{"compound": "Sn₃SrBa₂O₉", "space_group": "Cmmm, No. 65", "method": "MACE-MPA-0+D3(BJ) (machine-learned potential)", "remark": "without LO-TO splitting", "highest zone-center phonon [cm⁻¹]": 723}